Formula & System & Functional & Remark & ⟨Ti–X⟩ bond length [Å] & ECN of Ti & ⟨Gd–X⟩ bond length [Å] & ECN of Gd \\
\hline
brookite TiO2 with 2 Gd for Ti and 1 O vacancy in 16 formula units & lowest arrangement found, stress-free, space group P1 & r2SCAN+rVV10 & not checked against measurements; the brookite cell is partly reconstructed; the brookite cell's phonons weren't tested & 1.922 & 5.3 & 2.267 & 6.2 \\